orthorhombic Cs2CaCl3F (space group Immm); r²SCAN with spin–orbit coupling; bandgap (r2SCAN, SOC included): 6.12 eV
Ba3SrNb2O9 (space group P-3m1); r²SCAN with spin–orbit coupling; bandgap (r2SCAN, SOC included): 3.44 eV
Cs2Ag2TiTe4 (space group C222); r²SCAN with spin–orbit coupling; bandgap (r2SCAN, SOC included): 1.17 eV
monoclinic C4H6N4 (space group C2/c); r²SCAN with spin–orbit coupling; bandgap (r2SCAN, SOC included): 2.28 eV
C18H10Br2N2O2S (space group C2/c); r²SCAN with spin–orbit coupling; bandgap (r2SCAN, SOC included): 2.50 eV
monoclinic CsHIF (space group Cm); r²SCAN with spin–orbit coupling; bandgap (r2SCAN, SOC included): 4.59 eV
KLi2AsSe4 (space group I-42m); r²SCAN with spin–orbit coupling; bandgap (r2SCAN, SOC included): 1.15 eV
tetragonal NH4InBr4 (space group I41/a); r²SCAN with spin–orbit coupling; bandgap (r2SCAN, SOC included): 3.22 eV